Simulation summary

* monoclinic Pd16B3 in C2/c, monoclinic: RPBE adsorption energy of H by RPBE -0.39 eV, adsorption energy of OH by RPBE -0.23 eV, adsorption energy of H less that of OH by RPBE -0.16 eV
* rhombohedral ZnGa4As4S in R3m, rhombohedral: r²SCAN+rVV10 density 5.11 g/cm³, energy above competing phases 24 meV/atom, cohesive energy 3.44 eV/atom
* Ni6AlGe in P4/mmm, (112) surface: r²SCAN work function 4.82 eV
* (31-1) monoclinic Zr2Nb2C3 surface in C2/m, monoclinic: PET-MAD, on structures that it relaxed and DFT didn't (remark: on (31−1), with the saddle 0.65 eV below the gas) barrier to splitting gaseous H2O by a learned potential, which relaxed the structures 0.00 eV